DFT results

Within r2SCAN+U, zirconium vanadium oxide (ZrVO4) [P2/c] is found to have an energy of a vacancy of O in a face of 4.24 eV.

calcium vanadium oxide (CaV4O8) [C2/m] (element: O, u: V 3) was studied in r2SCAN+U with 3 eV on V, where its energy of a vacancy of O in a face equals 3.05 eV.

manganese vanadium oxide (Mn5V4O12) [C2/c] (element: O, face: (0 0 1)) was studied in r2SCAN+U, where its energy of a vacancy of O in a face equals 3.92 eV.

Within r2SCAN+U, Bi2NiO6 [P42/mnm] is found to have an energy of a vacancy of O in a face of -0.16 eV.